Computed values

crystal, space group, case, method, remark, result
rock-salt MgO, -, "substitutional sodium on the magnesium site complexed with hydrogen at an interstitial site, charge 0, atom: Mg with 6 O at 1.98 to 2.29 Å and 1 H at 2.00 Å, 2.0 Å from the defect", r²SCAN, -, ground-state Bader charge of Mg 1.67 e; Bader charge difference Δq of Mg (defective minus pristine crystal) 0.00 e
"H/Si(110) surface, H-covered everywhere but the reaction site", -, "reaction BH3(g) → BH2* + H* (dissociative adsorption) at two bonded surface atoms (bare Si and bare Si), 1.25 nm² simulation cell", RPBE//r2SCAN+rVV10, r2SCAN+rVV10 missed its lab check on barriers; a higher saddle may lie on the way; the saddle covers only a later part of the step; the saddle covers only part of the step, "Ea,rev 0.33 eV"
amorphous Si4O5N2, -, "reaction Si-O + HBr → Si-Br + H-O of one molecule with one Si-O bond, at one 1.61 Å bond picked as typical, with the attacked Si bonded to 3 O and 1 N, and the leaving O to 2 Si at an angle of 149° to the bond", r2SCAN+rVV10, "barely checked against measurements; a learned potential made the glass; probably about 0.2 eV too low, to judge by coupled cluster on molecules; the attacked bond doesn't fully break", ETS (vs. free gas + empty glass) 2.16 eV; activation energy relative to the molecule's lowest-energy state next to the bond 0.66 eV
interstitial O near the interface of amorphous HfO2 on amorphous Al2O3, -, "0.9 Å into the amorphous Al2O3 from interface 2, bonded to 2 O at charge +2, bonded to 2 Al + 2 Hf at charge -2", TASK, one site in one model; shallow levels aren't counted; the defect moves or rebonds away from this site; its depth differs with its charge, lowest-formation-energy charge state with the Fermi level at the valence band edge of amorphous HfO2 2 e; thermodynamically stable charge state for EF at the a-HfO2 CBM -2 e
rutile (TiO2), -, "substitutional vanadium on the titanium site, charge 0, spin 1/2, about C2v symmetry, nucleus: Ti with 6 O at 1.90 to 2.01 Å, 2.92 Å from the atom with the most spin, mean of 2 alike", HSE06, its structure isn't quite that of the measured centre, spin-up minus spin-down electron count in the atom's Voronoi cell 0.005 electrons; net s-electron spin within the atom's projector augmented-wave sphere 0.001 electrons; atomic d spin population ρd (PAW sphere) 0.004 electrons
NiSi, Pnma, "substitutional antimony on the silicon site, chemical potentials bounded by the elemental phases or spontaneous vacancy formation, competing compounds not considered", optB86b-vdW on r2SCAN geometries, not checked against measurements, dissolution energy of Sb from bulk Sb (Ni-rich) 0.60 eV; dissolution energy of Sb from bulk Sb (Si-rich) 1.59 eV
(2×1)-reconstructed Ge(100) surface with each dimer atom capped by a single H, -, "etch step (*Ge)2Ge(OH)2 + HF(g) → (*Ge)GeF(OH)2 + *GeH (HF breaking the Ge-Ge back bond; once the site has reacted with 1 H2O), lateral cell size: 1.28 nm²", rev-vdW-DF2//r2SCAN+rVV10, not checked against measurements, initial-state adsorption energy Ead (negative for binding) -0.55 eV; reaction energy ΔEr (product relative to isolated reactants) -0.05 eV
ZnGaInO4, P2/m, "substitutional hafnium on the indium site complexed with a missing gallium atom, ordered cation arrangement, at the In site with 6 O nearest neighbours, mean distance 2.19 Å, net magnetization 2 μB in charge state 0 and 1 μB in charge state -1", r²SCAN, one charge is never the lowest (negative U); such values missed their lab check, emission linewidth at 0 K for electron capture by the 0 charge state 0.35 eV